DFT results

clean Si(100)-p(2×2) surface with asymmetric dimers, surface Si atom (bonded to 3 Si, and to In of the adsorbate; 0.1 Å below the adsorbate-free surface's top heavy atom) beside intact adsorbed InMe3, adsorbed at a surface density of 0.85 × 10¹⁴ per cm²; r2SCAN+rVV10 (remark: at best metastable, as a reacted form is lower); minimum bond distance r_min(Si–Si): 2.31 Å; maximum Si–Si bond length: 2.38 Å; length of the Si-In bond to the adsorbed species: 2.83 Å
bare (001) surface of C54-TiSi2, surface Si atom (bonded to 2 Si and 4 Ti, and to Si of the adsorbate; 0.1 Å below the adsorbate-free surface's top heavy atom) beside reacted trisilylamine (split into H8NSi3 (on Si and Ti) and H (on Si and Ti)), adsorbed at a surface density of 0.64 × 10¹⁴ per cm²; r2SCAN+rVV10 (remark: the thin slab distorts; the surface is metastable, as it has a lower form; other products may be lower); minimum bond distance r_min(Si–Si): 2.41 Å; maximum Si–Si bond length: 2.53 Å; min. Si-Ti bond distance: 2.50 Å; d_max(Si–Ti): 2.92 Å; d(Si–Si) to the adsorbate: 2.32 Å